First-principles data

a-InGaZnO₄ (low density, 4.75 g/cc), O atom (bonded to 2 Ga and 1 Zn; 3.35 Å from the defect) at an O vacancy (charge +2; the missing O was bonded to 2 In and 2 Zn; nearest metals Zn at 1.9 Å, Zn at 2.3 Å, In at 2.3 Å, In at 3.0 Å and Zn at 3.3 Å) by DFT-r2SCAN (remark: not checked against measurements; a learned potential made the glass; the structure isn't a minimum in HSE06; includes a lasting rearrangement of the glass; without the cell's charged background, about 0.2 eV higher per unit of positive charge; with the core hole its sign may differ) -> initial-state O 1s binding-energy shift (relative to its element's mean in the defect-free film) 0.25 eV, initial-state O 1s binding-energy shift (relative to the same atom without the defect) -0.08 eV
gas-phase NH₂⁺ formation via e⁻ + VO(NH₂)₃ → VO(NH₂)₂ + NH₂⁺ + 2e⁻ by ωB97M-V//ωB97X-D3(BJ) (remark: not checked against measurements; unsure, as CCSD(T) disagrees) -> thermochemical threshold energy at 0 K 14.02 eV
Ta(NtBu)(NEt2)3 adsorbed on hydroxylated monoclinic HfO2(-111), with 2.3 terminal OH and 2.3 bridging OH per nm², coverage 0.57 per nm², intact by HSE06-D3//r2SCAN+rVV10 (remark: not checked against measurements; at best metastable, as a reacted form is lower in r2SCAN+rVV10) -> adsorption energy (negative if bound) -1.81 eV
gas-phase reaction cyclo[C(C(CH3)2)CHCHC(CH2)CHCH] → cyclo[C(C(CH2)(CH3))CHCHC(CH2)CHCH] + H by a collision-limit estimate on CCSD(T)//PBE0-D3(BJ) with Lindemann falloff (remark: not checked against measurements) -> log10 of an upper bound on the rate constant in s⁻¹ (300 °C, in 100 Pa of N2) -9.4
gaseous GeH, name: germylidyne radical by ωB97M-V//ωB97X-D3(BJ) -> Ge 4p share of the orbital emptied by vertical ionization 97 %, root-mean-square radius of the orbital emptied by vertical ionization 1.6 Å
the second intermediate in the aqueous cleavage of the Si-O bond of Si(OSiH3)(OH)2-OSiH3 (a cluster model of SiO2) by HF with HCl, 3 further explicit waters, etchant at 1 mol/L, its parts already together, associative path; at this point: adduct by ωB97M-V/SMD//B3LYP-D4 -> Si-O Wiberg bond order (bond to the leaving group) 0.42, intrinsic atomic orbital charge on the central Si 1.94 e, intrinsic atomic orbital charge on the leaving O -0.86 e, Si-F Wiberg bond order (new bond) 0.53
amorphous In-Ga-Zn-O (In:Ga:Zn = 2:1:2), In atom (neighbours O at 2.17, 2.23, 2.23, 2.26, 2.27, 2.28 and 2.42 Å; nearest metal Ga at 3.07 Å; 4.16 Å from the defect) at an O vacancy (charge +1; the missing O was bonded to 1 In, 1 Ga and 1 Zn; nearest metals Zn at 1.8 Å, In at 1.9 Å, Ga at 2.4 Å, Zn at 3.0 Å and In at 3.3 Å) by DFT-r2SCAN (remark: not checked against measurements; a learned potential made the glass; this method's Ga and In couplings were 30 to 70% too small in two measured radicals; the isotropic part lacks core polarization; this form is never the stable one in HSE06) -> isotropic ¹¹⁵In hyperfine coupling 57.8 MHz, principal ¹¹⁵In hyperfine value (smallest in size) 56.5 MHz, principal ¹¹⁵In hyperfine value (middle in size) 56.7 MHz, principal ¹¹⁵In hyperfine value (largest in size) 60.2 MHz
amorphous In-Ga-Zn-O (In:Ga:Zn = 1:1:2), O atom (neighbours Ga at 1.88 Å (which has 5 O), In at 2.04 Å (5 O), In at 2.18 Å (4 O); 3.87 Å from the defect) at an O vacancy holding one H (charge -1; as H on metal; the missing O was bonded to 1 In, 1 Ga and 2 Zn; nearest metals In at 1.7 Å, In at 2.1 Å, Zn at 2.2 Å, Ga at 2.7 Å and Zn at 3.2 Å) by LAK on r2SCAN geometries (remark: such values missed their lab check; a learned potential made the glass; metals trap two of the electrons, and in HSE06 such forms are almost never as stable as charge +1; includes a lasting rearrangement of the glass) -> quadrupole coupling C_Q of ¹⁷O 3.14 MHz, field-gradient asymmetry η 0.61
a bilayer of WSSe (Se-W-S from the bottom) on MoSSe (Se-Mo-S from the bottom) in AbA CbC stacking, sites lettered from the bottom, anions in capitals, strained to a common lattice by optB86b-vdW (remark: not checked against measurements) -> valence band maximum relative to the vacuum above -5.940 eV, conduction band minimum relative to the vacuum above -5.136 eV
outward diffusion of O at the Al/Ni-terminated NiAl(110) surface, the most weakly bound atom of an adsorbed layer of 10.0 O atoms/nm² (7 per cell), with the others left on the surface, from its most stable site up to 2.15 Å deep to that on the surface by rev-vdW-DF2 (remark: not checked against measurements; the saddle leads to a state with another adatom moved) -> overall barrier (without zero-point energy) 0.93 eV, zero-point correction to the barrier 0 eV, rate prefactor (300 °C) 3.7e+12 s⁻¹
pristine TiN(100), bis(tert-butylimido)bis(dimethylamido)molybdenum adsorbed on a full inhibitor layer of pyridine (bound by pyridine → C5H4N* + ½ H2; 4.5 per nm²), 1.78 nm² cell by rev-vdW-DF2//r2SCAN+rVV10 (remark: not checked against measurements) -> molecular adsorption energy (negative if bound) -0.60 eV
HfNiSi in Pnma, r2SCAN structure, axes b < a < c by LAK -> product ρλ of resistivity and mean free path (constant mean free path, along a) 153 ×10⁻¹⁶ Ω m², product ρλ of resistivity and mean free path (constant mean free path, along b) 97.5 ×10⁻¹⁶ Ω m², product ρλ of resistivity and mean free path (constant mean free path, along c) 135 ×10⁻¹⁶ Ω m², product ρλ of resistivity and mean free path (constant mean free path, from the conductivity's mean over directions) 124 ×10⁻¹⁶ Ω m²